Simulation summary

freestanding polar orthorhombic (Pmn2_1) HfO2 (011) slab with 5 cation layers, indexed on a 3.4 × 5.1 × 3.8 Å cell, with 2 H2O taken up on each face per 43 Å² cell, faces named by its polarization as cut by r2SCAN+rVV10 (remark: not checked against measurements; the film left that phase as it relaxed, and what it became depends on the search) => mean metal–OH distance for OH bonded to 2 metal atoms at the negative polar face 2.19 Å, avg. Bader partial charge of OH (bound to 2 cations, negative polar surface) -0.68 e, mean M–(μ_1-H2O) distance on the P− side 2.30 Å, mean Bader charge on H2O bonded to 1 cation at the negative polar face 0.00 e
PtAl (P213), free-standing 1.69 nm thick (111) film, 24 atomic layers, unlike faces with the top one Pt-terminated and cut 0.87 Å above the next Al layer, 300 K, current along [10-1] by RPBE on rescaled r2SCAN geometries (remark: not checked against measurements) => width-normalised ballistic conductance for a chemical potential shift of -0.2 eV 4.27 G₀/nm, width-normalised ballistic conductance for a chemical potential shift of -0.1 eV 5.14 G₀/nm, width-normalised ballistic conductance for a chemical potential shift of +0.1 eV 4.12 G₀/nm, width-normalised ballistic conductance for a chemical potential shift of +0.2 eV 4.03 G₀/nm
R3m-phase InGaZnO4 doped on the Zn site at Ti/(Ti + Zn) = 11.1 at.% (1.4×10²¹ Ti atoms/cm³), non-SOC calculation, crystal with distinct Ga and Zn layers, ordered array of charge-neutral dopants, undoped lattice constants from r2SCAN by LAK on r2SCAN geometries (remark: not checked against measurements) => mean energy of the lowest majority-spin Ti d level in the conduction band (above the valence band edge) 3.42 eV, bottom of the lowest majority-spin Ti d level in the conduction band (above the valence band edge) 3.40 eV, top of the lowest majority-spin Ti d level in the conduction band (above the valence band edge) 3.43 eV, fractional occupation of the lowest-energy majority-spin Ti d level in the CB 88 %, share on Ti of the lowest majority-spin Ti d level in the conduction band 85 %
molybdenite (molybdenum(IV) sulfide) (P63/mmc), Mn_i defect, under the most favourable growth conditions for the dopant, Δμ_Mn = -0.84 eV relative to the elemental phase by r2SCAN+rVV10 with HSE06 band edges (remark: a lower state may be missing; not checked against measurements) => formation energy in the +2 charge state with the Fermi level at the valence band maximum -0.14 eV, formation energy in the +1 charge state with the Fermi level at the valence band maximum 1.05 eV, formation energy in the 0 charge state with the Fermi level at the valence band maximum 2.38 eV, formation energy in the -1 charge state with the Fermi level at the valence band maximum 3.91 eV, E_form (E_F at midgap) 1.33 eV
a-In2O3, In atom (with a share of the trapped electrons; neighbours O at 2.07, 2.12, 2.20, 2.39 and 2.51 Å; nearest metal In at 2.87 Å; 1.84 Å from the defect) at an O vacancy (charge 0; the missing O was bonded to 4 In; nearest metals In at 1.6 Å, In at 1.8 Å, In at 2.2 Å, In at 2.5 Å and In at 3.6 Å) by HSE06 ΔSCF on r2SCAN geometries (remark: not checked against measurements; a learned potential made the glass) => core-electron binding energy shift ΔCEBE of In 3d from the In mean in the defect-free film -0.28 eV
gas-phase dissociative ionization e⁻ + Hf(NMe2)3(NEtMe) → Hf(NMe2)3 + NEtMe⁺ (rearranged) + 2 e⁻ by ωB97M-V//ωB97X-D3(BJ) (remark: not checked against measurements) => minimum energy thermochemically required for the reaction at 0 K 9.36 eV
a free-standing (-101) film of 8 cation layers cut from monoclinic (P21/c) ZrO2, with 2 H2O taken up on each face per 35 Å² cell by r2SCAN+rVV10 (remark: not checked against measurements; sensitive to the arrangement of H) => unsigned vacuum potential jump ΔV_vac between opposite faces 0.00 eV, ionisation potential shift relative to the clean slab (measured from the bulk valence band maximum, averaged over the two faces) -0.08 eV
two-atom system of uncharged V and Pt in free space, ΔE = E_pair − ΣE_atom, lowest electronic state identified by scalar-relativistic r2SCAN (remark: not checked against measurements; r2SCAN's free V atom has a configuration that isn't the lowest in CCSD(T); lacks spin-orbit coupling, which matters here) => two-body interaction energy at 1.6 Å separation 2.605 eV, two-body interaction energy at 1.8 Å separation -2.293 eV, two-body interaction energy at 2 Å separation -3.845 eV
otherwise bare Si(001)-(2×1), reaction H* + H* → H2(g) (recombinative desorption) at the two atoms of one dimer (Si-H and Sn-H), 2.36 nm² supercell by HSE06-D3(BJ)//r2SCAN+rVV10 (remark: not checked against measurements; the surface rearranged as it relaxed) => ΔE to the non-interacting products (reaction energy) 1.25 eV, reaction energy ΔE before by-product desorption, products adsorbed 1.13 eV, desorption energy E_des (gaseous product) 0.12 eV
on Rh(211), the step Rh(cyclo-CCHCHCHCH)(CO)2(a) → Rh(CO)2(a) + cyclo-CCHCHCHCH(a) by rev-vdW-DF2 (remark: this method puts whole depositions too far uphill) => energy of reaction with all species adsorbed separately -0.17 eV
SiI3CH2CHCH2 dissociation into CH2CHCH2 and SiI3 on the Si-terminated (011) surface of IrSi (lattice axes b < a < c) by RPBE//rev-vdW-DF2 => TS energy vs. gas-phase reactant 0.89 eV
interstitial H near the interface of HfO2 on Si(001), 0.6 Å into the Si from interface 1, the upper (001) face of Si against HfO2, bonded to 1 O at charge +1, bonded to 1 Hf + 1 Si at charge -1 by HSE06 (remark: one site in one model; one charge is only metastable; its depth differs with its charge; this method missed its lab check) => thermodynamic transition level ε(+1/-1) relative to the valence band maximum of amorphous HfO2 3.52 eV, depth of the (+1/-1) defect level below the conduction band edge of amorphous HfO2 2.04 eV
amorphous In-Zn oxide (In:Zn = 1:5), O atom (bonded to 1 In and 3 Zn at 1.96 to 2.13 Å) (the higher in coupling of 2 such), defect-free, quenched sample 2 by r2SCAN (remark: such values missed their lab check; a learned potential made the glass) => ¹⁷O quadrupole coupling C_Q (eQV_zz/h) 1.82 MHz, EFG tensor asymmetry 0.61
5-atom Co cluster on single-layer hexagonal BN, most stable flat-lying geometry by r2SCAN+rVV10 (remark: the flat form may be barely stable, or a saddle; the flat form isn't level) => d_min(Co-Co) in the cluster 2.27 Å, distance to the nearest surface N atom 2.18 Å, overall charge state of the cluster from Bader charge analysis 0.16 e, Hirshfeld-partitioned net spin moment on the supported cluster 10.9 Bohr magnetons, cluster adhesion energy referenced to the unrelaxed gas-phase cluster in its supported shape (positive means bound) 1.35 eV
Hf,C-codoped wurtzite AlN with 2.08% of the cation sites occupied by Hf and 2.08% of the anion sites by C, cell and ions relaxed to zero stress, single Al47HfCN47 SQS cell by r2SCAN (remark: the same calculation in r2SCAN+rVV10 missed its lab check) => kt2 (electromechanical coupling) 8.0 %
the gas-phase reaction SiH3OCH(CH3)2 → SiH2OCH(CH3)2 + H by ωB97M(2)//PBE0-D3(BJ) (remark: not checked against measurements) => enthalpy change for the reaction at 298 K 386.9 kJ mol⁻¹